Computed values

baddeleyite (O2Zr), Ca substitutional on Zr adjacent to a F substitutional on O, charge -1, on the O site with 3 Zr at 2.05 to 2.16 Å, atom: Ca with 6 O at 2.20 to 2.39 Å and 1 F at 2.24 Å, part of the defect / PBEsol ΔSCF on r2SCAN geometries (remark: such values missed their lab check, which had only other elements) / Ca 2p BE shift referenced to the calcium-on-zirconium defect with charge -2 0.43 eV
beta-Ga2O3, Ca substitutional on Ga adjacent to a missing O atom, charge +1, on the Ga site with 4 O at 1.84 to 1.87 Å, the O site with 3 Ga at 1.84 to 1.94 Å and the Ga site with 6 O at 1.94 to 2.07 Å, atom: Ca with 5 O at 2.15 to 2.40 Å, part of the defect / PBEsol ΔSCF on r2SCAN geometries (remark: such values missed their lab check, which had only other elements) / Ca 2p BE shift referenced to the calcium-on-gallium defect with charge -1 1.71 eV
monoclinic HfO2, Ca substitutional on Hf adjacent to a S substitutional on O, charge 0, on the O site with 3 Hf at 2.04 to 2.14 Å, atom: Ca with 6 O at 2.15 to 2.38 Å and 1 S at 2.67 Å, part of the defect / HSE06 ΔSCF on r2SCAN geometries (remark: such values missed their lab check, which had only other elements) / Ca 2p BE shift referenced to the calcium-on-hafnium defect with charge -2 0.80 eV